Calculated properties

When the O vacancy paired with a C substitutional on O in monoclinic HfO₂ (first O site 3-coordinate by Hf, mean 2.08 Å, second O site 3-coordinate by Hf, mean 2.08 Å, spin-only moments 1 μB (charge +3) and 0 μB (charge +2), charge +2 in a higher-lying local minimum) is calculated with HISS (remark: it has rearranged away from the named sites; one charge is never the lowest (negative U); such values missed their lab check), the photoluminescence linewidth at 0 K for recombination of a conduction-band electron with the defect in charge state +3 is 0.46 eV. When a Si interstitial paired with a substitutional Bi impurity in diamond cubic Si (net spin moment: 1 μB for charge +2, 0 μB for charge +1, metastable defect configuration for charge +1) is calculated with DFT-r2SCAN (remark: one charge is never the lowest (negative U); it has rearranged away from the named sites; the pair isn't bound at some charges; such values missed their lab check), the photoluminescence linewidth at 0 K for recombination of a conduction-band electron with the defect in charge state +2 is 0.09 eV. When the N vacancy paired with an O substitutional on N in β-Si₃N₄ (P6₃/m) (on N bonded to 3 Si at 1.73 Å on average and N bonded to 3 Si at 1.74 Å on average, magnetization 0 μB per cell at charge -2 and 1 μB per cell at charge -3) is calculated with DD-r2SCAN (remark: such values missed their lab check), the emission linewidth at 0 K for hole capture by the -3 charge state is 0.58 eV. When a P interstitial in zinc-blende InP (F-43m) (μ_tot(q = 0) = 1 μB, μ_tot(q = -1) = 0 μB) is calculated with DFT-HSE06 (remark: such values missed their lab check), the emission linewidth at 0 K for hole capture by the -1 charge state is 0.13 eV. When Bi on La's site in hexagonal La2O3 (P-3m1) (net spin 0 μB at charge 0 and 1 μB at charge -1, in a metastable form at charge 0) is calculated with HISS (remark: one charge is never the lowest (negative U); the host also self-traps holes; such values missed their lab check), the emission linewidth at 0 K for hole capture by the -1 charge state is 0.47 eV. We ran DD-r2SCAN on a substitutional Pd impurity in C (Fd-3m) (μ_tot(q = +2) = 0 μB, μ_tot(q = +1) = 1 μB) (remark: such values missed their lab check) and found that its photoluminescence linewidth at 0 K for recombination of a conduction-band electron with the defect in charge state +2 is 0.23 eV and its emission linewidth at 0 K for hole capture by the +1 charge state is 0.23 eV. When a Sb substitutional on N in wurtzite AlN (P6₃mc) (net spin moment: 1 μB for charge +5, 0 μB for charge +4, metastable defect configuration for charge +4) is calculated with DFT-HSE06 (remark: one charge is never the lowest (negative U); the spin is unsure; an unsure charge correction; such values missed their lab check), the photoluminescence linewidth at 0 K for recombination of a conduction-band electron with the defect in charge state +5 is 0.41 eV.